DFT results

Q: What does DFT (r2SCAN) give for HfFeP in #189?
A: The formation energy per atom is -0.97 eV/atom.

Q: What does r2SCAN+U give for ZnFe3O6 in #146?
A: The formation energy per atom is -1.55 eV/atom.

Task: estimate the r2SCAN+rVV10 result for GaRuO4 in #109.
Answer: formation energy per atom -1.52 eV/atom

Task: estimate the DFT (r2SCAN) result for UNiSn in F-43m.
Answer: formation energy per atom -0.37 eV/atom